r2SCAN+rVV10 gives MoP2 (010) on AlN (10-10) (remark: this method failed a lab check: work of separation) an ideal work of separation of 1.77 J/m^2.